Computed values

We ran HISS on interstitial O in non-crystalline InGaZnO₄ (at a site where it rests at charge 0 as a peroxide ion, with O bonded to Ga at 2.00 Å, Zn at 2.28 Å, and O bonded to Ga at 1.93 Å, Zn at 2.14 Å, In at 2.43 Å) (remark: a learned potential made the glass; not checked against measurements, and a related check on crystals missed; a single hole may be bound too weakly; one site in one model) and found that its charge-state transition level (0/−) under the CBM is 1.08 eV, its charge-state transition level (−/2−) under the CBM is 1.61 eV, its charge-state transition level (0/−) referenced to the VBM is 2.18 eV and its charge-state transition level (−/2−) referenced to the VBM is 1.65 eV.